Simulation summary

[r²SCAN+rVV10] SrMg2Cu2Sn2 (R-3m, No. 166): electronic DOS in a window of about ±0.2 eV centered on the Fermi energy = 0.218 states/eV per atom
[HSE12] K2NaLiPbO4 (Cm, No. 8): calculated E_gap = 3.09 eV
[PBEsol] CoNiCuAl3 (1 1 0) surface (P4mm, No. 99), 8.1 Å thick: calculated E_gap = 0.00 eV
[SOGGA] HgPb2Br4 (0 0 1) surface (C2/m, No. 12), 14.4 Å thick: ionization potential = 6.36 eV
[vdW-DF2] zinc titanium nitride (I-42d, No. 122), V_Zn^{×} center, 40 atoms per supercell: net magnetic moment of the simulation cell (spin only) = 1.998 Bohr magnetons, largest local spin magnetic moment μ_spin = 0.189 Bohr magnetons
[r²SCAN+rVV10] BaNi4Au8 (I4/mmm, No. 139), B_i^{×} center, 26 atoms per supercell: electronic DOS in a window of about ±0.4 eV centered on the Fermi energy = 0.648 states/eV per atom
[HSEsol] V6GeSb (Pm-3, No. 200): electronic DOS in a window of about ±0.4 eV centered on the Fermi energy = 0.675 states/eV per atom
[mBEEF] Sc2ZrNi4Si4 (Immm, No. 71), Ge_Si center (9-fold site), 25% Ge-doped: electronic DOS in a window of about ±0.4 eV centered on the Fermi energy = 0.483 states/eV per atom
[PBEsol] HfZrAsP (R3m), (11-20) surface, 7.3 Å film: surface formation energy = 1.93 J m⁻²
[PET-OMAD-S (machine-learned potential)] BaYBi (I4/mmm, No. 139): E_form = -0.76 eV per atom
[PBEsol] HfTi2N2 (0 1 0) surface (Immm, No. 71), 4.1 Å thick: surface formation energy = 2.09 J m⁻²
[HSE06] Co6ZrSi4 (P-6m2), neutral Si vacancy (6-fold site), 33-atom cell, from the pure elements (remark: doubtful: it includes the strain energy of another functional's geometry): formation enthalpy = -0.38 eV
[AM05] Y3Sc5N8 (Pm, No. 6), Y_Sc^{×} center (site 3 of 5), 32-atom supercell, elemental reference states (remark: doubtful: it includes the strain energy of another functional's geometry): formation enthalpy = 0.44 eV
[SevenNet-l3i5 (machine-learned potential)] La4PSe3 (I4/mmm, No. 139): volume = 28.3 A^3/atom
[DD-r²SCANH] MgCd2HgS4 (Pm): calculated maximum gap around the Fermi energy = 2.629 eV, calculated HOMO-LUMO energy gap ΔEHL = 2.629 eV
[LDA] SrPtPoO6 (P312, No. 149), V_O^{×} center, 27-atom supercell, elemental reference states (remark: doubtful: it includes the strain energy of another functional's geometry): formation enthalpy = 2.63 eV
[MACE-MPA-0 (machine-learned potential)] L12 Fe3Ni: G_VRH = 46.29 GPa, Young's modulus (Voigt–Reuss–Hill average) = 124.3 GPa, mixing energy relative to Ni and Fe in the Fm-3m structure = -45.72 meV per atom, polycrystalline Poisson's ratio ν (Hill average) = 0.342, polycrystalline longitudinal sound velocity = 4.881 km/s, aggregate shear-wave velocity VS = 2.389 km/s
[r²SCAN] palmierite-type barium orthovanadate, Ti_V center, 1 of 4 replaced: net magnetic moment of the simulation cell (spin only) = 1 Bohr magnetons, largest local spin magnetic moment μ_spin = 0.323 Bohr magnetons
[vdW-DF2] SnGe2Se2Te (1 1 0) surface (Cmc21, No. 36), 11.4 Å thick: ionization potential = 4.79 eV
[r²SCAN] Sc5SiSeS3 (Cm, No. 8): E_form = -1.85 eV per atom
[HSE06] Ba2IrNiZn6 (10-10) surface (R-3m, No. 166), 7.6 Å thick (remark: doubtful: it includes the strain energy of another functional's geometry): surface formation energy = 0.91 J m⁻²
[PBEsol] Ti4Ru2NiAl9 (P4mm), neutral Ru vacancy (site 1 of 2), 32-atom cell, from the pure elements: formation enthalpy = 1.75 eV
[rMS-RPBEl] Ti2Ta2C3 (C2/m), (001) surface, 15.5 Å film: work function φ = 3.03 eV
[r²SCAN] La4SbSe2S (Imma, No. 74), V_Sb^{×} center, 32 atoms per supercell: electronic DOS in a window of about ±0.4 eV centered on the Fermi energy = 0.559 states/eV per atom